First-principles data

C4Cl4S3 in P-1 / rVV10 / unit cell dimension a: 7.493 angstrom / lattice parameter b: 7.814 angstrom / lattice parameter c: 8.521 angstrom / density: 2.126 g/cc / average nearest-neighbor distance: 1.675 angstrom